Computed values

## SrMgZn [P-6m2], Cd substituting for Zn, 1 in 12
DFT (PBEsol) results
average DOS within approximately ±0.4 eV of the Fermi level: 0.763 states/eV per atom

## Sr3Au2Pb4 [#12]
optB88-vdW results
remark: doubtful: this method may have relaxed the cell to another structure than the given one
average DOS within approximately ±0.4 eV of the Fermi level: 0.450 states/eV per atom